DFT results

When an O atom (bonded to 2 In and 1 Zn; 3.89 Å from the defect) at interstitial H (charge +1; as a hydroxyl; nearest metals In at 2.6 Å, Zn at 2.6 Å, In at 2.7 Å, In at 3.1 Å and In at 3.2 Å) in In-Zn-O in the amorphous phase (In:Zn at. ratio 2:1) is calculated with r²SCAN (remark: not checked against measurements; a learned potential made the glass; includes a lasting rearrangement of the glass; without the cell's charged background, about 0.2 eV higher per unit of positive charge; with the core hole its sign may differ), the initial-state O 1s binding-energy shift (relative to its element's mean in the defect-free film) is 0.25 eV and the initial-state O 1s binding-energy shift (relative to the same atom without the defect) is 0.10 eV.
We ran GGA-PBEsol on Y5Ge3 (P63/mcm) (r2SCAN structure) and found that its mean Fermi velocity is 2.40 ×10⁵ m/s.
We ran HSE06-D3(BJ)//r2SCAN+rVV10 on the etch step *Hf + *OH + HF(g) + NH3(g) → *Hf-F + H2O(g) + NH3(g) (HF turning OH into H2O, with NH3 as the proton's relay) on aminated monoclinic HfO₂(001), with 3.8 bridging NH₂ and 3.8 bridging OH per nm² (surface area of 1.06 nm² per cell) (remark: not checked against measurements; other bonds change too; the barrier may be largely the molecule's release from another site; the surface is metastable, as it has a lower form) and found that its reverse barrier (from the adsorbed products) is 0.65 eV and its overall barrier (largest rise from any state to a later one, desorption included) is 1.50 eV.
We ran detailed balance with unit sticking on optB88-vdW//rev-vdW-DF2 on CH3CH2CH3 adsorbed on Si-terminated CoSi2(111) (remark: the same calculation in rev-vdW-DF2 missed its lab check on binding energies) and found that its log10 of the desorption rate constant in s⁻¹ (200 °C) is 11.7, its log10 of the desorption rate constant in s⁻¹ (300 °C) is 12.2 and its log10 of the desorption rate constant in s⁻¹ (400 °C) is 12.5.
We ran r2SCAN+rVV10 on the clean (110) surface of InP following HBr adsorption to a coverage of 8.2 molecules/nm² (surface area of 1.47 nm² per cell) (remark: a rebuilt layer, which a real surface needn't reach) and found that its mean Bader charge (added H bonded to 1 P) is -0.47 e and its mean H-P bond length (added H bonded to 1 P) is 1.409 Å.
We ran LAK on r2SCAN geometries on an O atom (bonded to 2 In, 1 Ga and 1 Zn; 3.59 Å from the defect) at an O vacancy holding two H (charge 0; as two H on metals; the missing O was bonded to 3 In and 1 Zn; nearest metals In at 2.0 Å, In at 2.2 Å, In at 2.3 Å, Zn at 3.1 Å and Ga at 3.6 Å) in amorphous mixed oxide of indium, gallium and zinc in the atomic proportions 2:1:1 (remark: such values missed their lab check; a learned potential made the glass) and found that its quadrupole coupling C_Q of ¹⁷O is -1.14 MHz.
When wurtzite AlN with Ca on 16.7% of the cation sites and Ti on 16.7% of the cation sites ((0001) film at -1% biaxial strain, one quasi-random Al32Ca8Ti8N48 cell) is calculated with r²SCAN (remark: the same calculation in r2SCAN+rVV10 missed its lab check), the electromechanical coupling kt² is 4.7 %.
We ran rev-vdW-DF2 on the reaction Ir(CH2CHCH2)2* → Ir(CH2CHCH2)(CH2CCH2)* + H* on Ir(211) (remark: this method missed its lab check) and found that its activation barrier from the adsorbed reactant is 0.60 eV.
We ran GGA-PBEsol on the band of the antisymmetric deformation of CH3 bonded to N (the lower in wavenumber of 2 such; 2 modes per cell) at the reacting site after the step O-H* + O-Hf(NEtMe)3* → (O)2Hf(NEtMe)2* + HNEtMe (earlier: Hf(NEtMe)4 binds at O-H and loses NEtMe as HNEtMe) on a-SiO₂ surface at a coverage of 4.1 OH/nm² (in-plane cell area of 1.5 nm²) (remark: such values missed their lab check in r2SCAN+rVV10; one small patch, and a learned potential made the glass; the product may have lower forms) and found that its harmonic wavenumber (intensity-weighted mean) is 1388 cm-1.
We ran PBE0-D3(BJ)/SMD//B3LYP-D4 on the aqueous MoO₂(OH)-OMoO₂OH + Cl⁻ reaction (Mo–O cleavage, MoO₃ cluster model) (3 extra explicit H2O, [etchant] = 1 M, incoming ligand coordinates to the metal first) (remark: this method missed its lab check; includes the metal's uptake of water; the metal may hold too few waters; forms with a further bridge, which can be much lower, were left out) and found that its Gibbs energy of the reactant complex relative to the separated reactants (25 °C) is -31.6 kJ/mol, its Gibbs energy of the first transition state relative to the separated reactants (Mo-Cl forms, 25 °C) is 7.6 kJ/mol, its Gibbs energy of the intermediate relative to the separated reactants (with the bond whole and a new group other than water on the metal, 25 °C) is -7.6 kJ/mol and its Gibbs energy of the product complex relative to the separated reactants (25 °C) is -11.9 kJ/mol.
When an O atom (bonded to 1 In and 3 Zn; 3.94 Å from the defect) at an O vacancy holding one H (charge +1; as H on metal; the missing O was bonded to 1 Ga and 2 Zn; nearest metals Zn at 2.1 Å, Ga at 2.2 Å, Zn at 2.5 Å, Zn at 3.3 Å and Ga at 3.8 Å) in low-density a-InGaZnO₄ (ρ = 5.53 g/cm³) is calculated with r²SCAN (remark: such values missed their lab check; a learned potential made the glass; includes a lasting rearrangement of the glass), the quadrupole coupling C_Q of ¹⁷O is 1.74 MHz and the field-gradient asymmetry η is 0.65.
We ran r2SCAN+rVV10 on a freestanding (100)-oriented rutile TiO₂ (P42/mnm) film 6 cation layers thick (ε_xx = ε_yy = +2%, clean slab) (remark: not checked against measurements) and found that its mean cation Bader charge in cation layer 1 (counted from the surface, mean of both faces) is 2.27 e, its mean cation Bader charge in cation layer 2 (counted from the surface, mean of both faces) is 2.35 e and its mean cation Bader charge in cation layer 3 (counted from the surface, mean of both faces) is 2.36 e.
When yttrium-doped tetragonal ZrO₂ (space group P42/nmc) with Y on 6.25% of its cation sites and compensating vacancies on 1.56% of its O sites (epitaxial constraint: polar phase (111), biaxial strain +3%, orientation of lowest energy for this phase, 1 SQS, Zr₃₀Y₂O₆₃) is calculated with GGA-PBEsol (remark: not checked against measurements; the tetragonal cell is distorted, and is tetragonal only on average), the shortest edge of the pseudocubic cell is 5.138 Å, the middle edge of the pseudocubic cell is 5.144 Å and the longest edge of the pseudocubic cell is 5.252 Å.
When a layer of CH₃CH(CH₃)O adsorbed on the silicon-terminated (021) face of C49-TiSi₂ (indexed with a < c < b) (in-plane cell area 1.36 nm²) is calculated with optB88-vdW//rev-vdW-DF2 (remark: not checked against measurements; a forced packing, past saturation; lies above a mixture of thinner and denser layers in rev-vdW-DF2), the mean formation energy per adsorbate (6.6 per nm², against CH4(g), H2O(g) and H2(g)) is 1.55 eV.
We ran RPBE on a monovacancy on the (321) surface of bcc molybdenum (larger supercell (144 sites), unreconstructed surface) (remark: not checked against measurements) and found that its formation energy (against the bulk) is 0.42 eV.
We ran rev-vdW-DF2 on an adlayer of N(CH3)2 on Mo/Si-terminated tetragonal MoSi2(110) (1.25 nm² cell) and found that its work function (0.8 per nm²) is 4.11 eV, its mean Bader charge per adsorbate (0.8 per nm²) is -0.35 e, its work function (1.6 per nm²) is 3.68 eV, its mean Bader charge per adsorbate (1.6 per nm²) is -0.69 e, its work function (2.4 per nm²) is 3.53 eV and its mean Bader charge per adsorbate (2.4 per nm²) is -0.59 e.
When a C atom (bonded to 6 Ti at 2.02 to 2.15 Å; 2.0 Å into the electrode from the electrode's outer plane) in a stack of (001)-oriented monoclinic HfO₂ between (001)-oriented Ti₃AlC electrodes is calculated with r2SCAN ΔSCF (remark: atoms' shifts narrowly missed their lab check; one small model of the interface; the stack's own moments are left out), the core-level C 1s binding energy (from the Fermi level, calibrated to one measured line) is 282.00 eV and the core-level C 1s binding-energy shift (relative to the mean line inside the electrode) is 0.02 eV.
We ran r2SCAN+rVV10 on polar orthorhombic (Pca21) ZrO₂ with Gd on 3.12% of the cation sites and Ta on 3.12% of the cation sites (zero stress, single Zr₃₀GdTaO₆₄ SQS cell, homogeneous polarization switching with polar and spacer layers interchanged) (remark: the band's highest image may be no saddle; another path to the same state is lower; 4f levels left out) and found that its volume per cation site (at the transition state) is 36.92 Å³ and its computed band gap (at the transition state) is 4.73 eV.
When the reaction Si-O + HF → Si-F + H-O of one molecule with one Si-O bond in a-SiO_x with x = 1.75 (simulation cell: Si₄₀O₇₀) (for a single 1.65 Å bond selected for its low transition-state energy, attacked Si coordinated by 3 O and 1 Si, leaving O by 2 Si, Si–O–Si angle 135°) is calculated with r2SCAN on r2SCAN+rVV10 geometries (remark: not checked against measurements; the glass is a bond-switching model), the energy of the molecule beside the bond before it reacts (relative to the free gas and the empty glass) is -0.38 eV.
We ran PBE0-D3(BJ)/SMD//B3LYP-D4 on Ge(SiH₃)₂(OH)-H + HF₂⁻ (aqueous Ge-H cleavage, SiGe cluster model) (direct mechanism with no adduct intermediate, 3 additional explicit waters, etchant concentration 1 mol/L) (remark: this method missed its lab check; the change with temperature is unreliable; ωB97M-V's barriers for Ge and SiGe are far above those from measured etch rates) and found that its log10 of the Eyring rate per bond in s⁻¹ (80 °C, 1 mol/L of etchant) is -4.6.
When an O atom (neighbours Ga at 1.89 Å (which has 3 O), Zn at 1.98 Å (4 O), Zn at 2.06 Å (5 O), Zn at 2.08 Å (5 O); 2.72 Å from the defect) at an O vacancy (charge 0; the missing O was bonded to 3 Ga; nearest metals Ga at 1.4 Å, Ga at 1.6 Å, Ga at 3.3 Å, Zn at 3.3 Å and Zn at 3.3 Å) in amorphous In-Ga-Zn oxide (In:Ga:Zn = 1:3:2) (1 eV broadening, energy scale calibrated to ZnO's measured peak) is calculated with LAK with a full core hole on r2SCAN geometries (remark: such values missed their lab check; a learned potential made the glass), the onset of the O K-edge absorption (where the cross-section reaches 0.25 Mb) is 531.64 eV, the centroid of the O K-edge absorption (over 528 to 548 eV) is 538.73 eV, the peak energy of the O K-edge absorption (1st of 4 peaks) is 534.6 eV, the peak energy of the O K-edge absorption (2nd of 4 peaks) is 536.4 eV, the peak energy of the O K-edge absorption (3rd of 4 peaks) is 538.8 eV and the peak energy of the O K-edge absorption (4th of 4 peaks) is 543.3 eV.
We ran DD-PBE0 on HSE06 geometries on Ge on Al's site in α-Al2O3 (R-3c) (charge -2, spin 1/2, about C3 symmetry, nucleus: Ge with 3 O at 2.05 Å, part of the defect and with the most spin) (remark: this charge is never the stable one) and found that its quadrupole coupling eQVzz/h of ⁷³Ge is 159 MHz and its net spin on the atom (in its Voronoi cell) is 0.558 electrons.
When the reaction H(g) + H* → H2(g) (abstraction by a radical) at a surface Ga atom on hydrogen-terminated GaN(0001) surface (fractional H surface coverage 0.75, slab supercell with 1.05 nm² surface area per side) is calculated with RPBE//r2SCAN+rVV10 (remark: r2SCAN+rVV10 missed its lab check on barriers; no saddle was found), the overall barrier (largest rise from any state to a later one, desorption included) is 0.00 eV.
We ran LAK on r2SCAN geometries on a Zn atom (bonded to 4 O; 3.85 Å from the defect) at an O vacancy (charge 0; the missing O was bonded to 1 In, 1 Ga and 1 Zn; nearest metals Ga at 1.4 Å, In at 1.8 Å, Zn at 2.4 Å, Zn at 3.2 Å and Zn at 3.3 Å) in amorphous mixed oxide of indium, gallium and zinc in the atomic proportions 1:1:2 (remark: such values missed their lab check; a learned potential made the glass) and found that its quadrupole coupling C_Q of ⁶⁷Zn is -13.5 MHz.